Simulation summary

crystal	symmetry	system	theory	remark	result
KNaCd2Sb2	P-3m1	(11-20) surface, 7.2 Å film	PBEsol+D3	doubtful: the gap is so narrow that the bands may be crossed or inverted	calculated electronic band gap 0.09 eV
RbScIn$_{2}$Cl$_{6}$	R3, no. 146	neutral In vacancy (V$_\text{In}$) (site 2 of 2), simulation box of 30 atoms	DFT (PBEsol)	-	M$_{tot}$ per cell 1 Bohr magnetons; largest atomic spin magnetic moment 0.338 Bohr magnetons